With r2SCAN, we obtain for the point defect Ir_Al in aluminum nitride (net magnetization 0 μB (q = +2), 1 μB (q = +1)) (remark: such energies were too low in their lab check) a vertical PL energy, conduction band electron captured by the defect at q = +2 of 3.06 eV, a vertical photoionization energy for electron emission from charge state +1 of 4.46 eV, a vertical PL energy, valence band hole captured by the defect at q = +1 of 0.45 eV and an E_abs for hole photoemission to the valence band from q = +2 (vertical) of 1.85 eV.
Calculations on Al on Si's site next to a vacancy of N in β-Si3N4 [P63/m] (on the N site with 3 Si neighbours at a mean 1.73 Å, net spin 0 μB at charge +2 and 1 μB at charge +1) with HISS (remark: one charge is never the lowest (negative U); such values missed their lab check) yield a vertical PL energy, conduction band electron captured by the defect at q = +2 of 2.44 eV, a vertical photoionization energy for electron emission from charge state +1 of 6.57 eV, a vertical PL energy, valence band hole captured by the defect at q = +1 of 0.05 eV and an E_abs for hole photoemission to the valence band from q = +2 (vertical) of 4.19 eV.
With DD-r²SCAN, we obtain for the Ge_Ga-V_Ga complex in gallium nitride (net magnetization 2 μB (q = 0), 1 μB (q = -1)) (remark: such values missed their lab check) a vertical PL energy, conduction band electron captured by the defect at q = 0 of 1.28 eV, a vertical photoionization energy for electron emission from charge state -1 of 2.51 eV, a vertical PL energy, valence band hole captured by the defect at q = -1 of 1.18 eV and an E_abs for hole photoemission to the valence band from q = 0 (vertical) of 2.41 eV.
With DD-r²SCAN, we obtain for the point defect Ag_i in sapphire (alumina) (spin magnetic moments of 1 and 0 μB in charge states 0 and -1, respectively, metastable in charge state 0) (remark: one charge is never the lowest (negative U); such values missed their lab check) a vertical PL energy, conduction band electron captured by the defect at q = 0 of 0.77 eV, a vertical photoionization energy for electron emission from charge state -1 of 4.73 eV, a vertical PL energy, valence band hole captured by the defect at q = -1 of 5.42 eV and an E_abs for hole photoemission to the valence band from q = 0 (vertical) of 9.38 eV.
With HISS, we obtain for the C_Si-Cl_C complex in 4H-silicon carbide [P63mc, #186] (on the hexagonal site of C and the quasi-cubic site of Si, magnetic moment 1 μB at charge +2 and 0 μB at charge +1, metastable configuration at charge +2) (remark: such values missed their lab check) a vertical PL energy, conduction band electron captured by the defect at q = +2 of 0.74 eV, a vertical photoionization energy for electron emission from charge state +1 of 2.09 eV, a vertical PL energy, valence band hole captured by the defect at q = +1 of 1.59 eV and an E_abs for hole photoemission to the valence band from q = +2 (vertical) of 2.94 eV.
With HSE06, we obtain for C on O's site in wurtzite ZnO [P63mc] (net spin 1 μB at charge +3 and 0 μB at charge +2, in a metastable form at charge +3) (remark: one charge is never the lowest (negative U); such energies were too low in their lab check) a vertical PL energy, conduction band electron captured by the defect at q = +3 of 0.57 eV, a vertical photoionization energy for electron emission from charge state +2 of 2.54 eV and an E_abs for hole photoemission to the valence band from q = +3 (vertical) of 1.97 eV.
With HSE06, we obtain for the point defect Pt_Zr in monoclinic zirconia [P21/c, #14] (spin magnetic moments of 1 and 0 μB in charge states -3 and -4, respectively, metastable in charge state -3) (remark: it has rearranged away from the named sites; one charge is never the lowest (negative U); such energies were too low in their lab check) a vertical PL energy, conduction band electron captured by the defect at q = -3 of 0.24 eV and a vertical photoionization energy for electron emission from charge state -4 of 2.91 eV.
With DD-r²SCAN, we obtain for the point defect Tc_Si in silicon (net magnetization 1 μB (q = 0), 0 μB (q = -1)) (remark: such values missed their lab check) a vertical PL energy, conduction band electron captured by the defect at q = 0 of 0.64 eV, a vertical photoionization energy for electron emission from charge state -1 of 0.77 eV, a vertical PL energy, valence band hole captured by the defect at q = -1 of 0.37 eV and an E_abs for hole photoemission to the valence band from q = 0 (vertical) of 0.50 eV.
Calculations on Ni on Ge's site in rutile GeO2 [P42/mnm] (net spin 0 μB at charge 0 and 1 μB at charge -1) with HSE06 (remark: such energies were too low in their lab check) yield a vertical PL energy, conduction band electron captured by the defect at q = 0 of 1.61 eV, a vertical photoionization energy for electron emission from charge state -1 of 3.55 eV, a vertical PL energy, valence band hole captured by the defect at q = -1 of 0.22 eV and an E_abs for hole photoemission to the valence band from q = 0 (vertical) of 2.16 eV.
Calculations on the Sn_Ga-V_O complex in monoclinic gallium oxide (on an Ga site with 6 O neighbours (mean 2.00 Å) and an O site with 4 Ga neighbours (mean 2.01 Å), total moment 1 μB at q = +2 and 0 μB at q = +1, metastable geometry at q = +2 and +1) with r2SCAN (remark: one charge is never the lowest (negative U); the pair isn't bound at some charges; such energies were too low in their lab check) yield a vertical PL energy, conduction band electron captured by the defect at q = +2 of 0.36 eV and a vertical photoionization energy for electron emission from charge state +1 of 2.57 eV.
With HISS, we obtain for a Mn atom occupying an Y lattice site in cubic Y2O3 [Ia-3] (6-fold O-coordinated Y site, mean distance 2.28 Å, total magnetic moment 4 μB for q = +2 and 3 μB for q = +1) (remark: the same atoms are lower as another defect; such values missed their lab check) a vertical PL energy, conduction band electron captured by the defect at q = +2 of 4.43 eV.
Calculations on the point defect Cd_In in bixbyite indium oxide (In site surrounded by 6 O atoms averaging 2.19 Å away, m_tot(q = +1) = 2 μB, m_tot(q = 0) = 1 μB) with DD-r²SCAN (remark: the same atoms are lower as another defect; such values missed their lab check) yield a vertical PL energy, conduction band electron captured by the defect at q = +1 of 1.52 eV and a vertical photoionization energy for electron emission from charge state 0 of 3.32 eV.
With HSE06, we obtain for the point defect Ge_La in hexagonal lanthanum oxide [P-3m1, #164] (net magnetization 0 μB (q = +1), 1 μB (q = 0)) (remark: one charge is never the lowest (negative U); the host also self-traps holes; such energies were too low in their lab check) a vertical PL energy, valence band hole captured by the defect at q = 0 of 2.02 eV.
With r2SCAN, we obtain for the O_As-V_Ga complex in gallium arsenide (net magnetization 2 μB (q = 0), 1 μB (q = -1)) (remark: such energies were too low in their lab check) a vertical PL energy, conduction band electron captured by the defect at q = 0 of 0.81 eV and an E_abs for hole photoemission to the valence band from q = 0 (vertical) of 0.14 eV.
With HSE06, we obtain for the point defect V_B in h-boron nitride (net magnetization 2 μB (q = -1), 1 μB (q = -2)) (remark: such energies were too low in their lab check) a vertical PL energy, conduction band electron captured by the defect at q = -1 of 0.76 eV, a vertical photoionization energy for electron emission from charge state -2 of 3.03 eV, a vertical PL energy, valence band hole captured by the defect at q = -2 of 2.51 eV and an E_abs for hole photoemission to the valence band from q = -1 (vertical) of 4.78 eV.
With DD-r²SCAN, we obtain for the point defect W_i in monoclinic hafnium oxide [P21/c, #14] (net magnetization 0 μB (q = +2), 1 μB (q = +1)) (remark: a lower electronic state was found; such values missed their lab check) a vertical PL energy, conduction band electron captured by the defect at q = +2 of 0.80 eV and a vertical photoionization energy for electron emission from charge state +1 of 3.57 eV.